Computed values

* Mo$_4$S$_2$Se$_3$Te$_3$ (#156), neutral point defect $\mathrm{Vac_{Te}}$ (site 2 of 3), 36-atom supercell, referenced to the pure elements: LDA (remark: doubtful: it includes the strain energy of another functional's geometry) ΔE$_f$ 2.19 eV
* MoVC (#119), (100)-oriented surface, 8.3 Å thick film: PBEsol average DOS within approximately ±0.2 eV of the Fermi level 0.914 states/eV per atom
* Se (elemental selenium) (#152), point defect $\mathrm{I_{Se}}$, substitution level 1/27: PBE+D3(BJ) substitution energy 0.64 eV
* In4P3As (R3m), Al substituting for In (site 4 of 4), 1 in 16: r2SCAN a 4.191 Å, lattice constant c 41.07 Å, average distance from the dopant site to its 4 nearest neighbors 2.422 Å, lattice volume change on a per-atom basis -1.444 %
* HfGeSnSiO$_8$ (#119): r2SCAN (remark: doubtful) harmonic mean of the directional hole effective masses 1.696 m0
* Ni$_2$La$_2$Mg (#127), neutral point defect $\mathrm{Vac_{Ni}}$, 30-atom supercell, referenced to the pure elements: PET-OMat-S (machine-learned potential) ΔE$_f$ 0.68 eV
* TlNi$_2$S$_2$ (#139): LDA (remark: doubtful: it includes the strain energy of another functional's geometry) enthalpy of formation -0.44 eV atom⁻¹
* Nb2Te3S, sheet: LDA (remark: doubtful: it includes the strain energy of another functional's geometry) enthalpy of formation -0.55 eV atom⁻¹